DFT results

GGA-PBEsol run on In4AlN5 in C2/m, +2% biaxial strain in the (001) plane, other dimensions held (remark: doubtful) finished: energy relative to the unstrained cell = 11.91 meV/atom